We ran r2SCAN on r2SCAN+rVV10 geometries on N-doped 2H-MoTe2 (P63/mmc) with 2.08% of Te sites substituted (5.4×10²⁰ cm⁻³) (bulk layered crystal, periodic array of neutral dopants, at the undoped r2SCAN+rVV10 lattice, no spin-orbit coupling) (remark: not checked against measurements; its carriers are neither clearly free nor bound) and found that its separation of the K conduction valley above the conduction band edge in the pristine host is 0.139 eV, its change upon doping in the energy offset of the K conduction valley from the CBM is -0.111 eV and its E_v − E_v,K (undoped host) is 0.071 eV.